Computed values

| Crystal | Symmetry | Case | Method | Result |
|---|---|---|---|---|
| Lu3Al2F15 | P-1 | - | r²SCAN | average volume per atom 14 Å³/atom |
| K2 Pd1 Sr2 | #164 | - | r2SCAN+rVV10 | average volume per atom 51 Å³/atom |
| half-Heusler MgPdSb | #216 | - | GGA-PBEsol | electron-phonon resistivity at 300 K 10 uOhm cm |
| Bi1 Ho6 O6 Sb1 | #8 | temperature: 300 | r²SCAN | lattice thermal conductivity along the c axis at 300 K (BTE, r2SCAN) 1.41 W m⁻¹ K⁻¹ |